| crystal | symmetry | theory | electron λ_mfp(300 K) [nm] |
|---|---|---|---|
| TaWB2 | Amm2 | phonons alone in PBEsol, at 300 K | 8.0 |
| BaPdAs | P63/mmc | phonons alone in PBEsol, at 300 K | 4.3 |
| RbLa3Te4 | R-3m | phonons alone in PBEsol, at 300 K | 4.6 |
| BaCd2GeSi | I4mm | phonons alone in PBEsol, at 300 K | 10.3 |
| Hf2SiAs3 | P-4m2 | phonons alone in PBEsol, at 300 K | 7.8 |
| TaPt2 | Immm | phonons alone in PBEsol, at 300 K | 9.1 |
| SrPdSb | P-6m2 | phonons alone in PBEsol, at 300 K | 7.2 |
| HfBeB | P63/mmc | phonons alone in PBEsol, at 300 K | 8.6 |
| KPt3Al2 | P6/mmm | phonons alone in PBEsol, at 300 K | 11.0 |
| Heusler Ni2ZrIn | Fm-3m | phonons alone in r²SCAN, at 300 K | 2.8 |
| Zr2N | I41/amd | phonons alone in PBEsol, at 300 K | 6.7 |
| Pd3Hg2S2 | R-3m | phonons alone in PBEsol, at 300 K | 8.3 |
| Y2AlSi2 | Immm | phonons alone in PBEsol, at 300 K | 7.5 |
| YZnAl | P-3m1 | phonons alone in PBEsol, at 300 K | 6.0 |
| BaNi2Ge | P63/mmc | phonons alone in PBEsol, at 300 K | 5.0 |
| RaRh2Si2 | I4/mmm | phonons alone in PBEsol, at 300 K | 15.5 |
| Ti2CN | R-3m | phonons alone in PBEsol, at 300 K | 7.6 |
| LaYCF | P-3m1 | phonons alone in r²SCAN, at 300 K | 2.8 |
| SrNiP | P63/mmc | phonons alone in PBEsol, at 300 K | 6.5 |
| RhPd2CdPb2 | Cmmm | phonons alone in PBEsol, at 300 K | 16.5 |
| LiYCu2Al2 | Cmmm | phonons alone in PBEsol, at 300 K | 7.9 |
| LuCoGa5 | P4/mmm | phonons alone in PBEsol, at 300 K | 12.8 |
| Zr2Tc | I4/mmm | phonons alone in PBEsol, at 300 K | 3.3 |
| BaBi3 | Pm-3m | phonons alone in PBEsol, at 300 K | 3.3 |